r2SCAN+D3(BJ) predicts that S2 Se4 Ti1 Zr2 (C2/m) has a volume of 23.5 Å³ per atom. PET-OMAD-S (machine-learned potential) predicts that NiIn2 (Fm-3m) has a volume of 19.2 Å³ per atom. SevenNet-l3i5 (machine-learned potential) predicts that Cu2 Ga1 In1 S2 Se2 (Fmm2) has a formation energy of -0.50 eV per atom. r²SCAN predicts that Ca1 Mg1 Si1 (P4/nmm) has a bulk modulus of 52 GPa. GGA-PBEsol gives Ir1 Mo1 (P4/mmm) a lowest optical phonon at the zone centre (negative if imaginary) of 142.8 cm⁻¹. GGA-PBEsol predicts that Al2 Ga3 In1 N6 (Pmm2) has a formation energy of -0.74 eV per atom. HSE gives V1 W2 Zr1 (P4/mmm) a formation energy of 0.19 eV per atom. TASK predicts that CsRbCa2As2 (P4mm) has a hole mass (harmonic mean over directions) of 1.234 m_e. r²SCAN predicts that La1 Se6 Tl3 Y2 (C2/m) has a formation energy of -1.63 eV per atom. r²SCAN predicts that Al4 As1 P1 Sb2 (P-4m2) has a computed smallest direct gap of 1.023 eV. r²SCAN gives CsBa2O6At (R-3) a density of 5.989 g/cm³, a mean distance to the nearest neighbour of 2.222 Å, a lattice constant a of 6.713 Å, a lattice constant c of 15.21 Å and a mean distance from the Cs site to its 6 nearest neighbours of 2.920 Å. PET-OMAD-S (machine-learned potential) gives C1 N2 Nb3 (P-62m) a lowest optical phonon at the zone centre (negative if imaginary) of 217.5 cm⁻¹.